DFT results

solid C8H24O12Si8 (SMILES C[Si]12O[Si]3(C)O[Si]4(C)O[Si](C)(O1)O[Si]1(C)O[Si](C)(O2)O[Si](C)(O3)O[Si](C)(O4)O1) (molecular crystal, space group R-3, 1 formula unit per primitive cell) was studied in rev-vdW-DF2 (remark: this method missed its lab check on differences between like compounds; melting and decomposition are ignored; this functional's sublimation energies depend on the pseudopotentials), where its log10 of the vapor pressure in Pa (25 °C) equals -10.0, its log10 of the vapor pressure in Pa (250 °C) equals 1.0, its log10 of the vapor pressure in Pa (300 °C) equals 2.3, its log10 of the vapor pressure in Pa (350 °C) equals 3.3 and its sublimation temperature at a vapor pressure of 1 Torr equals 567 K. solid Nb4Cl16F4 (molecular crystal, space group P-1, 1 formula unit per primitive cell) was studied in rev-vdW-DF2 (remark: this method missed its lab check on differences between like compounds; melting and decomposition are ignored; this functional's sublimation energies depend on the pseudopotentials), where its log10 of the vapor pressure in Pa (25 °C) equals -0.1, its log10 of the vapor pressure in Pa (75 °C) equals 2.0, its log10 of the vapor pressure in Pa (125 °C) equals 3.6 and its sublimation temperature at a vapor pressure of 1 Torr equals 351 K. solid Ga(C3H9Sb)Cl3 (C3H9Sb has SMILES [CH3][Sb]([CH3])[CH3]) (molecular solid, orthorhombic Pnma, 4 formula units per unit cell) was studied in PBE0-D4//rev-vdW-DF2 (remark: the same calculation in rev-vdW-DF2 missed its lab check on differences between like compounds; melting and decomposition are ignored; this method overstates metal-organics' vapor pressures, on average over tenfold; a very soft mode may overstate the entropy and pressure), where its log10 of the vapor pressure in Pa (25 °C) equals -5.0, its log10 of the vapor pressure in Pa (100 °C) equals -0.6, its log10 of the vapor pressure in Pa (150 °C) equals 1.4, its log10 of the vapor pressure in Pa (200 °C) equals 3.0 and its sublimation temperature at a vapor pressure of 1 Torr equals 444 K. Within r2SCAN-D4//rev-vdW-DF2, solid Al(C5H7O3)3 (C5H7O3 has SMILES COC(=O)C=C(C)[O-]) (molecular crystal, space group P-1, 2 formula units per primitive cell) (remark: the same calculation in rev-vdW-DF2 missed its lab check on differences between like compounds; melting and decomposition are ignored; this method overstates metal-organics' vapor pressures, on average over tenfold; a very soft mode may overstate the entropy and pressure) is found to have a log10 of the vapor pressure in Pa (25 °C) of -1.9, a log10 of the vapor pressure in Pa (75 °C) of 1.4, a log10 of the vapor pressure in Pa (125 °C) of 3.8, a log10 of the vapor pressure in Pa (175 °C) of 5.6 and a sublimation temperature at a vapor pressure of 1 Torr of 363 K. Within rev-vdW-DF2, solid B3N3H6 (SMILES B1NBNBN1) (molecular solid, SG P43212, 4 f.u./primitive cell) (remark: this method missed its lab check on differences between like compounds; melting and decomposition are ignored; this functional's sublimation energies depend on the pseudopotentials) is found to have a log10 of the vapor pressure in Pa (-100 °C) of -1.8, a log10 of the vapor pressure in Pa (-50 °C) of 1.6, a log10 of the vapor pressure in Pa (0 °C) of 3.8, a log10 of the vapor pressure in Pa (25 °C) of 4.6 and a sublimation temperature at a vapor pressure of 1 Torr of 233 K. Within r2SCAN+rVV10//rev-vdW-DF2, solid Ga2(C7H13N2)2(Me)4 (C7H13N2 has SMILES CC(C)[N-]C1=NCCC1) (molecular crystal, P21/c symmetry, primitive-cell Z = 2, hypothetical structure with the Al analogue as template) (remark: the same calculation in rev-vdW-DF2 missed its lab check on differences between like compounds; melting and decomposition are ignored) is found to have a log10 of the vapor pressure in Pa (25 °C) of -2.5, a log10 of the vapor pressure in Pa (75 °C) of 0.5, a log10 of the vapor pressure in Pa (125 °C) of 2.8 and a sublimation temperature at a vapor pressure of 1 Torr of 382 K. solid In(CH2SiMe3)3 (CH2SiMe3 has SMILES C[Si](C)(C)[CH2-]) (molecular solid, space group: P$\bar{1}$, formula units per primitive cell: 2) was studied in PBE0-D4//rev-vdW-DF2 (remark: the same calculation in rev-vdW-DF2 missed its lab check on differences between like compounds; melting and decomposition are ignored; this method overstates metal-organics' vapor pressures, on average over tenfold), where its log10 of the vapor pressure in Pa (25 °C) equals 0.3, its log10 of the vapor pressure in Pa (50 °C) equals 1.7, its log10 of the vapor pressure in Pa (100 °C) equals 4.0, its log10 of the vapor pressure in Pa (150 °C) equals 5.7 and its sublimation temperature at a vapor pressure of 1 Torr equals 331 K. Within rev-vdW-DF2, solid Ti(NO3)4 (molecular crystal, space group P21/c, 4 formula units per primitive cell) (remark: this method missed its lab check on differences between like compounds; melting and decomposition are ignored; this functional's sublimation energies depend on the pseudopotentials) is found to have a log10 of the vapor pressure in Pa (-50 °C) of -0.9, a log10 of the vapor pressure in Pa (0 °C) of 2.1, a log10 of the vapor pressure in Pa (25 °C) of 3.3, a log10 of the vapor pressure in Pa (50 °C) of 4.2 and a sublimation temperature at a vapor pressure of 1 Torr of 273 K. bulk solid Ga$_{2}$Cl$_{4}$H$_{2}$ (molecular solid, space group: C2/c, formula units per primitive cell: 2) was studied in r2SCAN+rVV10//rev-vdW-DF2 (remark: the same calculation in rev-vdW-DF2 missed its lab check on differences between like compounds; melting and decomposition are ignored; a very soft mode may overstate the entropy and pressure), where its log10 of the vapor pressure in Pa (-25 °C) equals -2.0, its log10 of the vapor pressure in Pa (25 °C) equals 0.9, its log10 of the vapor pressure in Pa (75 °C) equals 3.0 and its sublimation temperature at a vapor pressure of 1 Torr equals 326 K. Within r2SCAN+rVV10//rev-vdW-DF2, solid Zr2(C6H18N4Si)2(NMe2)4 (C6H18N4Si has SMILES CN(C)[Si]([N-2])(N(C)C)N(C)C) (molecular solid, space group: C2/c, formula units per primitive cell: 2) (remark: the same calculation in rev-vdW-DF2 missed its lab check on differences between like compounds; melting and decomposition are ignored) is found to have a log10 of the vapor pressure in Pa (25 °C) of -11.8, a log10 of the vapor pressure in Pa (175 °C) of -1.2, a log10 of the vapor pressure in Pa (225 °C) of 0.8, a log10 of the vapor pressure in Pa (275 °C) of 2.6 and a sublimation temperature at a vapor pressure of 1 Torr of 535 K. solid Rh(C8H12)(C9H7) (C8H12 has SMILES CC1=C(C)C(C)=C1C, C9H7 has SMILES c1cc[c-]2cccc2c1) (molecular crystal, space group P21, 2 formula units per primitive cell, hypothetical packing copied from the Co analogue) was studied in r2SCAN-D4//rev-vdW-DF2 (remark: the same calculation in rev-vdW-DF2 missed its lab check on differences between like compounds; melting and decomposition are ignored; this method overstates metal-organics' vapor pressures, on average over tenfold), where its log10 of the vapor pressure in Pa (25 °C) equals 0.8, its log10 of the vapor pressure in Pa (75 °C) equals 3.0, its log10 of the vapor pressure in Pa (125 °C) equals 4.7 and its sublimation temperature at a vapor pressure of 1 Torr equals 326 K. Within rev-vdW-DF2, solid Cu2(C9H19N2O)2 (C9H19N2O has SMILES CCOC(=NC(C)C)[N-]C(C)C) (molecular crystal, space group P21/c, 2 formula units per primitive cell) (remark: this method missed its lab check on differences between like compounds; melting and decomposition are ignored; this method overstates metal-organics' vapor pressures, on average over tenfold; a very soft mode may overstate the entropy and pressure; this functional's sublimation energies depend on the pseudopotentials) is found to have a log10 of the vapor pressure in Pa (25 °C) of -5.0, a log10 of the vapor pressure in Pa (100 °C) of 0.2, a log10 of the vapor pressure in Pa (150 °C) of 2.6, a log10 of the vapor pressure in Pa (200 °C) of 4.4 and a sublimation temperature at a vapor pressure of 1 Torr of 413 K. Within PBE0-D4//rev-vdW-DF2, bulk solid HgI$_{2}$ (molecular crystal, space group Cmc21, 2 formula units per primitive cell) (remark: the same calculation in rev-vdW-DF2 missed its lab check on differences between like compounds; melting and decomposition are ignored) is found to have a log10 of the vapor pressure in Pa (25 °C) of -3.6, a log10 of the vapor pressure in Pa (100 °C) of -0.3, a log10 of the vapor pressure in Pa (150 °C) of 1.2, a log10 of the vapor pressure in Pa (200 °C) of 2.4 and a sublimation temperature at a vapor pressure of 1 Torr of 460 K. Within r2SCAN+rVV10//rev-vdW-DF2, solid Ga(hfac)3 (molecular crystal, P21/c symmetry, primitive-cell Z = 4, hypothetical structure with the Cr analogue as template) (remark: the same calculation in rev-vdW-DF2 missed its lab check on differences between like compounds; melting and decomposition are ignored; a very soft mode may overstate the entropy and pressure) is found to have a log10 of the vapor pressure in Pa (0 °C) of -7.3, a log10 of the vapor pressure in Pa (25 °C) of -4.9, a log10 of the vapor pressure in Pa (50 °C) of -2.8, a log10 of the vapor pressure in Pa (100 °C) of 0.4 and a sublimation temperature at a vapor pressure of 1 Torr of 406 K. solid ZnCl2 (framework structure, space group I-42d, 2 formula units per primitive cell) was studied in r2SCAN+rVV10//rev-vdW-DF2 (remark: the same calculation in rev-vdW-DF2 missed its lab check on differences between like compounds; melting and decomposition are ignored), where its log10 of the vapor pressure in Pa (25 °C) equals -13.1, its log10 of the vapor pressure in Pa (250 °C) equals -1.7, its log10 of the vapor pressure in Pa (300 °C) equals -0.4, its log10 of the vapor pressure in Pa (350 °C) equals 0.7 and its sublimation temperature at a vapor pressure of 1 Torr equals 702 K. solid Zr2(acac)2(OiPr)6 (molecular solid, space group: P$\bar{1}$, formula units per primitive cell: 1) was studied in r2SCAN+rVV10//rev-vdW-DF2 (remark: the same calculation in rev-vdW-DF2 missed its lab check on differences between like compounds; melting and decomposition are ignored; the volume may be wrong, to judge by measurements), where its log10 of the vapor pressure in Pa (25 °C) equals -7.1, its log10 of the vapor pressure in Pa (100 °C) equals -1.2, its log10 of the vapor pressure in Pa (150 °C) equals 1.6, its log10 of the vapor pressure in Pa (200 °C) equals 3.8 and its sublimation temperature at a vapor pressure of 1 Torr equals 433 K. solid Mo(C5H5)(CF3)(CO)3 (CF3 has SMILES F[C-](F)F) (molecular crystal, space group P1, 1 formula unit per primitive cell) was studied in rev-vdW-DF2 (remark: this method missed its lab check on differences between like compounds; melting and decomposition are ignored; this method overstates metal-organics' vapor pressures, on average over tenfold; this functional's sublimation energies depend on the pseudopotentials), where its log10 of the vapor pressure in Pa (25 °C) equals -0.1, its log10 of the vapor pressure in Pa (75 °C) equals 2.2, its log10 of the vapor pressure in Pa (125 °C) equals 3.9 and its sublimation temperature at a vapor pressure of 1 Torr equals 347 K. Within r2SCAN+rVV10//rev-vdW-DF2, bulk solid Ru$_{3}$(CO)$_{12}$ (molecular solid, space group: P21/c, formula units per primitive cell: 4) (remark: the same calculation in rev-vdW-DF2 missed its lab check on differences between like compounds; melting and decomposition are ignored) is found to have a log10 of the vapor pressure in Pa (0 °C) of -5.4, a log10 of the vapor pressure in Pa (25 °C) of -3.3, a log10 of the vapor pressure in Pa (50 °C) of -1.6, a log10 of the vapor pressure in Pa (100 °C) of 1.1 and a sublimation temperature at a vapor pressure of 1 Torr of 395 K. Within r2SCAN+rVV10//rev-vdW-DF2, bulk solid Cu(OAc) (chain structure, P21/m, Z = 4 (primitive cell)) (remark: the same calculation in rev-vdW-DF2 missed its lab check on differences between like compounds; melting and decomposition are ignored; a free molecule has an imaginary mode) is found to have a log10 of the vapor pressure in Pa (25 °C) of -12.8, a log10 of the vapor pressure in Pa (150 °C) of -4.5, a log10 of the vapor pressure in Pa (200 °C) of -2.4, a log10 of the vapor pressure in Pa (250 °C) of -0.7 and a sublimation temperature at a vapor pressure of 1 Torr of 638 K. Within r2SCAN-D4//rev-vdW-DF2, solid Ga(acac)(Me)2 (molecular crystal, P$\bar{1}$ symmetry, primitive-cell Z = 2, hypothetical structure with the In analogue as template) (remark: the same calculation in rev-vdW-DF2 missed its lab check on differences between like compounds; melting and decomposition are ignored; this method overstates metal-organics' vapor pressures, on average over tenfold) is found to have a log10 of the vapor pressure in Pa (-50 °C) of -0.9, a log10 of the vapor pressure in Pa (0 °C) of 2.3, a log10 of the vapor pressure in Pa (25 °C) of 3.4, a log10 of the vapor pressure in Pa (50 °C) of 4.4 and a sublimation temperature at a vapor pressure of 1 Torr of 270 K. bulk solid Rh$_{4}$F$_{20}$ (molecular solid, space group: P21/c, formula units per primitive cell: 2) was studied in r2SCAN+rVV10//rev-vdW-DF2 (remark: the same calculation in rev-vdW-DF2 missed its lab check on differences between like compounds; melting and decomposition are ignored; the crystal's vibrations may need more k-points; a free molecule has an imaginary mode; a free molecule's electronic state is unsure), where its log10 of the vapor pressure in Pa (25 °C) equals -8.4, its log10 of the vapor pressure in Pa (50 °C) equals -6.4, its log10 of the vapor pressure in Pa (100 °C) equals -3.1, its log10 of the vapor pressure in Pa (150 °C) equals -0.6 and its sublimation temperature at a vapor pressure of 1 Torr equals 498 K. Within r2SCAN-D4//rev-vdW-DF2, solid C9H27PSi3 (SMILES C[Si](C)(C)P([Si](C)(C)C)[Si](C)(C)C) (molecular solid, space group: P21/c, formula units per primitive cell: 4) (remark: the same calculation in rev-vdW-DF2 missed its lab check on differences between like compounds; melting and decomposition are ignored) is found to have a log10 of the vapor pressure in Pa (25 °C) of 2.0, a log10 of the vapor pressure in Pa (75 °C) of 4.0, a log10 of the vapor pressure in Pa (125 °C) of 5.5 and a sublimation temperature at a vapor pressure of 1 Torr of 300 K. Within rev-vdW-DF2, solid Zn2(C10H24N3O)2(Me)2 (C10H24N3O has SMILES CN(C)CC([O-])(CN(C)C)CN(C)C) (molecular crystal, space group P21/c, 2 formula units per primitive cell) (remark: this method missed its lab check on differences between like compounds; melting and decomposition are ignored; this method overstates metal-organics' vapor pressures, on average over tenfold; this functional's sublimation energies depend on the pseudopotentials) is found to have a log10 of the vapor pressure in Pa (25 °C) of -6.5, a log10 of the vapor pressure in Pa (125 °C) of -0.3, a log10 of the vapor pressure in Pa (175 °C) of 1.8, a log10 of the vapor pressure in Pa (225 °C) of 3.4 and a sublimation temperature at a vapor pressure of 1 Torr of 458 K. solid C4H11ClSi (SMILES C[Si](C)(C)CCl) (molecular crystal, space group Pna21, 4 formula units per primitive cell) was studied in r2SCAN-D4//rev-vdW-DF2 (remark: the same calculation in rev-vdW-DF2 missed its lab check on differences between like compounds; melting and decomposition are ignored), where its log10 of the vapor pressure in Pa (-75 °C) equals 1.5, its log10 of the vapor pressure in Pa (-25 °C) equals 4.1, its log10 of the vapor pressure in Pa (25 °C) equals 5.9 and its sublimation temperature at a vapor pressure of 1 Torr equals 208 K.